First-principles data

Within transition-state theory on r2SCAN+rVV10, the reaction C10H23Si* + H2 → C10H24Si + H* at a full inhibitor layer of (dimethylamino)dimethyl(octyl)silane (bound by SiMe2(nOct)(NMe2) + H* → SiC10H23* + C2H7N; 2.8 per nm²) on amorphous SiO2 with 4.1 OH per nm² (1.45 nm² cell, gas at 10 Pa) (remark: this method missed its lab check on layers' densities and losses; crowded by its periodic images; one patch of a glass that a learned potential made; the reference surface relaxed to a lower form; the slab has a lower form) is found to have a Arrhenius activation energy of the reaction from the adsorbed state (250 °C) of 2.41 eV, a log10 of the prefactor of the reaction from the adsorbed state in s⁻¹ (250 °C) of 10.9, a log10 of the rate constant of the reaction from the adsorbed state in s⁻¹ (250 °C) of -12.3, a log10 of the reverse rate constant in s⁻¹ (250 °C) of -1.5 and a log10 of the reaction probability per collision (250 °C) of -26.3.
The reaction MoCl5 → MoCl4* + Cl* at a full inhibitor layer of iodoethane (bound by EtI → C2H5* + I*; 1.7 per nm²) on clean TiN(100) (1.78 nm² cell, gas at 10 Pa) was studied in transition-state theory on rev-vdW-DF2//r2SCAN+rVV10 (remark: not checked against measurements; its electronic state is in doubt; the inhibitors move aside, over an unknown barrier; with estimated vibrations), where its Arrhenius activation energy of the reaction from the adsorbed state (400 °C) equals 0.99 eV, its log10 of the rate constant of the reaction from the adsorbed state in s⁻¹ (400 °C) equals 5.8, its log10 of the reverse rate constant in s⁻¹ (400 °C) equals 6.8 and its log10 of the forward rate per site in s⁻¹, ignoring the reverse reaction (400 °C) equals 4.1.
Within transition-state theory on HSE06-D3(BJ)//r2SCAN+rVV10, the reaction O-H* + Mo(NtBu)2(NMe2)2 → O-Mo(NtBu)2(NMe2)* + HNMe2 (Mo(NtBu)2(NMe2)2 = bis(tert-butylimido)bis(dimethylamido)molybdenum) on OH-terminated amorphous HfO₂ (6.7 OH nm⁻²) (2.39 nm² cell, gas at 10 Pa) (remark: r2SCAN+rVV10 missed its lab check on sticking probabilities; one patch of a glass that a learned potential made) is found to have a Arrhenius activation energy of the reaction from the adsorbed state (250 °C) of 0.19 eV, a log10 of the rate constant of the reaction from the adsorbed state in s⁻¹ (250 °C) of 11.5, a log10 of the reverse rate constant in s⁻¹ (250 °C) of 6.2 and a log10 of the reaction probability per collision (250 °C) of 0.0.